First-principles data

At the r2SCAN level, a Ga atom (bonded to 4 O; 3.41 Å from the defect) at interstitial H (charge -1; as H on metal; nearest metals In at 1.9 Å, In at 1.9 Å, In at 2.8 Å, Ga at 3.0 Å and Ga at 3.1 Å) in amorphous In-Ga-Zn oxide (In:Ga:Zn = 2:3:1) (remark: such values missed their lab check; a learned potential made the glass; usually not the lowest form at this charge; includes a lasting rearrangement of the glass) shows a C_Q(⁷¹Ga) of -18.2 MHz and a ηQ of 0.77.
At the r2SCAN ΔSCF on r2SCAN+rVV10 geometries level, a C atom (in C4H9O; bonded to 3 H and C; one of 3 alike) of the adsorbed product of the step OH* + tBuOH → OtBu* + H2O on hydroxylated (0001) surface of wurtzite ZnO with 5.6 bridging OH groups per nm² (coverage 0.92 × 10¹⁴ cm⁻²) (remark: not checked against measurements; the slab has an unscreened polarization field; the product may have lower forms) shows a core-level C 1s binding-energy shift (relative to C bonded to 3 H and C in gaseous tBuOH) of -2.05 eV, an initial-state part of the C 1s shift (relative to C bonded to 3 H and C in gaseous tBuOH) of -0.62 eV and a final-state (screening) part of the C 1s shift (relative to C bonded to 3 H and C in gaseous tBuOH) of -1.43 eV.